{"compound": "Sc₂Zr₂CoNiZn₂", "space_group": "I4mm, no. 107", "system": "at 8 GPa", "method": "r2SCAN+SOC", "remark": "doubtful: the average over energy may be far from the value at the Fermi level itself, and can even change the other way", "density of states within about 0.2 eV of the Fermi energy [states/eV per atom]": 0.749}
{"compound": "YbCo2", "space_group": "Fd-3m", "method": "DFT-PBEsol", "remark": "doubtful; without LO-TO splitting", "ω_max(Γ) [cm⁻¹]": 275}
{"compound": "CsYBiH", "space_group": "P3m1, no. 156", "method": "SCAN0", "volume per atom [Å^3/atom]": 37.9}
{"compound": "NbSn2PtTe8", "space_group": "P2/m", "method": "HSE12s", "computed E_gap [eV]": 0.00}